Computed values

[r2SCAN+rVV10] MgNaAs (P4/nmm): magnetic moment = 0.00 Bohr magnetons per atom
[r2SCAN meta-GGA] SnPtBa (Pnma): magnetic moment = 0.00 Bohr magnetons per atom
[r2SCAN meta-GGA] SnPdY (Pnma): magnetic moment = 0.00 Bohr magnetons per atom
[r2SCAN meta-GGA] PtPaP (P-6m2): magnetic moment = 0.00 Bohr magnetons per atom
[DFT (PBE)] Re3S2Br5 (R3): magnetic moment = 0.00 Bohr magnetons per atom
[DFT (PBE)] Ag2SrO2 (I41/amd): magnetic moment = 0.00 Bohr magnetons per atom
[DFT (PBE)] V2ThO7 (P63/mmc): magnetic moment = 0.00 Bohr magnetons per atom
[r2SCAN meta-GGA] ZnCuMn6C2 (Fm-3m): magnetic moment = 2.00 Bohr magnetons per atom